Computed values

Al3GaTe4 in Pm-3m; HISS; calculated band gap 0.00 eV
triclinic Sr2WCO6 in P-1, #2; DFT-r2SCAN; lowest q = 0 optical phonon frequency ν_opt (minus sign if imaginary) -617.6 1/cm